Calculations on substitutional C on the O site (CO) (site 4 of 4) in Al2SiO5 (No. 58) (sublattice concentration 1/20) with r2SCAN+D3(BJ) yield a substitution energy of 9.14 eV.